According to PBE0-D3(BJ)//ωB97X-D3(BJ), gaseous Al(PH3)⁻ (triplet, anion of: (phosphine)aluminium) (remark: the singlet is spin-contaminated, so the true gap is probably about twice this) has a ΔE_elec(singlet − triplet) of 0.14 eV.